First-principles data

Crystal & Symmetry & Method & Ranganathan–Ostoja-Starzewski anisotropy index \\
\hline
Sr2Cu4GeSb3 & P-4m2 & r²SCAN & 0.43 \\
LaRhPdSnAs & P4/nmm & r²SCAN & 0.84 \\